First-principles data

Ti3O [P-31c], dilute Ba_Ti / r2SCAN / E_sol at the solubility limit: 4.99 eV / volume change of the host lattice: 11.6 Å³ per solute atom
ordered CdTe0.75Se0.25 [R3m], F_Te, 3a site at (0, 0, 0.94) / HSE06 / (+1/0) charge transition level above the VBM: 1.18 eV / (+1/0) charge transition level below the CBM: 0.01 eV
2H-YCuO2, Cu_i, at the allowed chemical potentials that minimize its formation energy / r2SCAN with HSE06 band edges (remark: further charges may be stable) / charge-state +1 formation energy (EF at the VB maximum): 0.06 eV / charge-state 0 formation energy (EF at the VB maximum): 2.75 eV
MgBeSn2As4 [I-4], Al_Sn, defect at 2d (0, 0.5, 0.75), synthesis conditions under which it forms most readily / r2SCAN+rVV10 with HSE06 band edges / formation energy (EF = Eg/2): 0.36 eV